Computed values

## orthorhombic NbW₂Mo₂ in Fmmm
MACE-MPA-0 (machine-learned potential) results
bulk modulus: 311 GPa

## YInV2O8 in I-4
PBEsol results
bulk modulus: 157 GPa

## tetragonal Li₂In₅Ag in I4/mmm
PBEsol results
bulk modulus: 48 GPa

## rhombohedral MgB₂TiO₆ in R3̄
MACE-MPA-0 (machine-learned potential) results
bulk modulus: 148 GPa